DFT results

According to r²SCAN+rVV10, a short-circuited Rh(001)/PbZr$_{0.5}$Ti$_{0.5}$O$_{3}$(001)/Rh(001) capacitor with a tetragonal P4mm film (17 cation planes thick, ending in (Zr,Ti)O2, ordered alloy, fcc Rh strained to fit the film, abrupt single-domain model, at the interface that the polarization points away from) (remark: not checked against measurements; the electrode is strained by up to 6.0%) has a number of contacts per unit area between film O and electrode Rh atoms of 12.6 per nm², a minimum O(film)–Rh(electrode) interatomic distance d$_{min}$ of 2.07 angstrom, an average O–Rh contact length (O in the film, Rh in the electrode) of 2.07 angstrom, a number of contacts per unit area between film Zr and electrode Rh atoms of 15.7 per nm², a minimum Zr(film)–Rh(electrode) interatomic distance d$_{min}$ of 2.68 angstrom and an average Zr–Rh contact length (Zr in the film, Rh in the electrode) of 3.21 angstrom.